DFT-HSE06 run on In2Ga6As3PSb4 (Fmm2) finished: excess enthalpy over a mechanical mixture of P-4m2 InGa3P2Sb2 and P-4m2 InGa3As2Sb2 = 0.423 meV/atom